Calculated properties

When the reaction O-H* + ZnEt2 → O-ZnEt* + C2H6 (ZnEt2 = diethylzinc) at a full inhibitor layer of aniline (bound by aniline + OH* → C6H6N* + H2O; 4.5 per nm²), less one molecule per cell, on a-Al2O3 (7.2 OH/nm²) (1.11 nm² cell, gas at 10 Pa) is calculated with transition-state theory on r2SCAN+rVV10 (remark: not checked against measurements; crowded by its periodic images; one patch of a glass that a learned potential made; the slab has a lower form; with estimated vibrations), the Arrhenius activation energy of the reaction from the adsorbed state at 250 °C is 0.74 eV, the log10(ν / s⁻¹) of the reaction out of the adsorbed state at 250 °C is 10.8 and the log10 of the rate constant from the adsorbed state in s⁻¹ at 250 °C is 3.7.